Calculated properties

When Sn substituting for Zr in La2Zr2O7 (Fd-3m) (1 in 8) is calculated with DFT-PBEsol, the ΔE_sub is 5.2 eV.